Calculated properties

GFN1-xTB (tight binding) run on VTiCN (P4/mmm) (remark: without LO-TO splitting) finished: top zone-centre optical mode = 584 1/cm